Calculated properties

a collision-limit estimate on ωB97M-V//PBE0-D3(BJ) gives the gas-phase reaction Fe(mmp)3 → Fe(mmp)2 + mmp (mmp: 1-methoxy-2-methyl-2-propoxo) (remark: not checked against measurements) a log10 of an upper bound on the high-pressure rate constant in s⁻¹ (200 °C) of -7.1, a log10 of an upper bound on the high-pressure rate constant in s⁻¹ (300 °C) of -2.1 and a log10 of an upper bound on the high-pressure rate constant in s⁻¹ (400 °C) of 1.4.
r2SCAN+rVV10 predicts that a freestanding Hf0.5Zr0.5O2 membrane with (011) faces and 8 cation layers, derived from the polar oIII polymorph (Pca2_1) (P ∥ c, alt. Hf/Zr planes, Cl⁻ ads. on (+) face, H⁺ ads. on (−) face, 1 each per 37 Å²) (remark: not checked against measurements) has a polar displacement in the film's middle as a share of the bulk's (along the bulk's direction) of 106 %, a polar displacement of the cations relative to the anions in the film's middle (in-plane magnitude) of 0.214 Å and a polar displacement of the cations relative to the anions in the film's middle (toward the positive face) of 0.217 Å.